WTi2O6, slab cut parallel to the (10-10) plane, thickness ≈ 13 Å, indices referred to the ordered cell
functional: GGA-PBEsol
net magnetization: 0.00 μ_B/atom